At the r2SCAN+rVV10 level, Pca2₁ Hf₀.₅Zr₀.₅O₂ with Sc on 12.5% and Mo on 6.25% of the cation sites (zero stress, one Hf₁₃Zr₁₃Sc₄Mo₂O₆₄ special quasirandom structure (SQS)) shows a mass per unit volume of 7.629 g/cm^3 and an effective polar phonon frequency of 303 cm-1.
According to r2SCAN+rVV10, a gain peak (mostly the Si-H stretch of SiH3 bonded to Si; the lower in wavenumber of 2 such) in the infrared difference spectrum (after less before, reacting groups only, field normal to the surface, 20 cm-1 line width) of the step Si2H6(g) → Si2H5* + H* (at the two atoms of one dimer (bare Si and bare Si)) on clean Si0.5Ge0.5(001)-2×1 (2.5 nm² cell) (remark: the product may have lower forms) has a harmonic frequency of 2156 cm-1.
According to G0W0@ωB97X-D3(BJ)//ωB97X-D3(BJ), gaseous SiMeBr (name: bromo(methyl)silicon) has a vertical ionization energy from occupied level 1 (counted from the HOMO, degenerate levels as one) of 9.0 eV, a vertical ionization energy from occupied level 2 (counted from the HOMO, degenerate levels as one) of 11.0 eV, a vertical ionization energy from occupied level 3 (counted from the HOMO, degenerate levels as one) of 12.2 eV, a vertical ionization energy from occupied level 4 (counted from the HOMO, degenerate levels as one) of 14.7 eV and a vertical ionization energy from occupied level 5 (counted from the HOMO, degenerate levels as one) of 15.9 eV.
According to rev-vdW-DF2, the reaction Ni(CH2CHCH2)(Cp)* → Ni(Cp)* + CH2CHCH2* on Si-terminated NiSi2(111) precovered with 5.2 H per nm² (1.15 nm² surface supercell) (remark: the layer rearranges into a higher form than its reference, and a lower one may exist; DFT didn't follow the whole path) has a d(Ni–C) at the transition state for the bond being cleaved of 2.87 angstrom, an absolute value of the transition-state imaginary frequency, frozen slab of 92 cm-1, a total net Bader charge of the adsorbed species in the TS geometry of -0.73 e and a ZPVE correction to the forward barrier height of -0.05 eV.
At the HISS level, silver on the silicon site (Ag_{Si}) in zinc blende CSi (overall spin moment 2 μB when the defect charge is -1, 1 μB when it is -2) (remark: the spin is unsure; from an extrapolated curve; such barriers missed their lab check, and real ones can be far lower) shows a classical electron-capture energy barrier from the crossing of the configuration-coordinate curves, initial charge -1 of 0.01 eV.
According to transition-state theory on r2SCAN+rVV10, one N2 molecule in amorphous phase of HfAl₂O₅ (at the migration bottleneck of one glass model, centred 1.89 Å from the nearest atom before gas insertion, tightest contact 2.03 Å from guest N to host O) (remark: not checked against measurements; a learned potential made the glass; for the intact gas, which may also react with the glass; the gas reacts beyond the saddle; the gas is partly an ion, which semilocal DFT favours; a lower path may be missing; uncertain by an order of magnitude or more; a real film may be far more permeable) has a log10 of that cell's dilute-gas permeability in mol/(m s Pa) at 25 °C of -108.6, a log10 of that cell's dilute-gas permeability in mol/(m s Pa) at 200 °C of -74.4 and a log10 of that cell's dilute-gas permeability in mol/(m s Pa) at 400 °C of -57.0.
According to LAK on r2SCAN geometries, a Ga atom (bonded to 5 O; 2.95 Å from the defect) at interstitial H (charge -1; as a hydroxyl; nearest metals Ga at 2.5 Å, Zn at 2.6 Å, Ga at 2.7 Å, Zn at 2.8 Å and Ga at 3.0 Å) in amorphous Ga-Zn oxide (Ga:Zn = 5:1) (remark: such values missed their lab check; a learned potential made the glass; metals trap two of the electrons) has a ⁷¹Ga NMR quadrupolar coupling parameter C_Q of -22.5 MHz.
According to HSE06 on r2SCAN geometries, an H atom (neighbours Ga at 1.56 Å (which has 2 O); nearest O at 2.41 and 2.59 Å) at an O vacancy with one H 2.1 Å away (charge 0; as H on metal; the missing O was bonded to 3 Ga; the metals nearest to the vacant site are Ga at 1.1 Å, Ga at 1.8 Å, Ga at 3.0 Å, Ga at 3.5 Å and Ga at 3.7 Å) in Ga₂O₃ (amorphous) (remark: not checked against measurements; a learned potential made the glass; this form is never the stable one in HSE06) has a ¹H isotropic hyperfine coupling constant of 299 MHz, a ¹H hyperfine interaction along the principal axis of weakest coupling of 296 MHz, a ¹H hyperfine interaction along the principal axis of second-strongest coupling of 300 MHz and a strongest principal hyperfine coupling to the hydrogen-1 nucleus of 302 MHz.
According to r2SCAN+rVV10, the band of the twist of SiH2 bonded to two O (one mode per cell) at the reacting site after the step O-SiH2(NHtBu)* + H2O → O-SiH2(OH)* + tBuNH2 (earlier: SiH2(NHtBu)2 binds at O-H and loses NHtBu as tBuNH2) on amorphous InGaZnO₄ surface with 6.9 OH groups per nm² (1.2 nm² supercell) (remark: one small patch, and a learned potential made the glass; the product may have lower forms) has a weight of the assigned motion in the band of 71 %.
According to r2SCAN, an O atom (bonded to 1 In, 1 Ga and 1 Zn at 1.84 to 2.05 Å) in non-crystalline In–Ga–Zn oxide with [In]:[Ga]:[Zn] = 3:2:1 (sample 5, generated by quenching, no defect introduced) (remark: such values missed their lab check; a learned potential made the glass) has a ¹⁷O NMR quadrupolar coupling parameter C_Q of 5.43 MHz and an EFG asymmetry parameter η of 0.69.
According to r2SCAN-D4//ωB97X-D3(BJ), the gas-phase dissociative electron attachment e⁻ + LaPhCl2 → LaPhCl + Cl⁻ (remark: not checked against measurements) has a thermochemical threshold at 0 K of 1.73 eV.
According to r2SCAN ΔSCF on r2SCAN+rVV10 geometries, a C atom (in CO; bonded to O, and to 3 Cu of the surface) of the adsorbed product of the step CoCp(CO)2 → Co(C5H5)(CO)* + CO* on pristine copper (111) substrate (areal coverage of 1.14 per square nanometer) (remark: its lab check passed, but had no case like this; not fully relaxed in its magnetic state; the product may have lower forms) has an EB(C 1s) (EF = 0, calibrated to one experimental line) of 285.65 eV.